compound, space group, functional, average distance from the Gd site to its 10 nearest neighbors [angstrom]
GdC2, C2/c, GGA-PBEsol, 2.652